We ran mBEEF on tetragonal intermetallic W2Ru3Al (P4/mmm) (keeping the Ti2Ru3Al lattice) and found that its mean density of states in a window of roughly ±0.2 eV centred on E_F is 1.010 states/eV per atom.
We ran AM05 on Au2Sn (I4/mmm) and found that its mean density of states in a window of roughly ±0.2 eV centred on E_F is 0.281 states/eV per atom.
When MgLaPtAu (R3m) is calculated with revTPSS, the mean density of states in a window of roughly ±0.2 eV centred on E_F is 0.456 states/eV per atom and the average v_F is 5.873 10⁵ m/s.
When rhombohedral potassium hexafluoroplatinate(V) (R-3) is calculated with DFT-PBEsol, the mean density of states in a window of roughly ±0.2 eV centred on E_F is 1.352 states/eV per atom, the Hill shear modulus is 7.83 GPa, the VRH-averaged elastic modulus E is 20.06 GPa, the second-order elastic constant C11 is 26.74 GPa, the second-order elastic constant C12 is 10.64 GPa and the second-order elastic constant C13 is 7.72 GPa.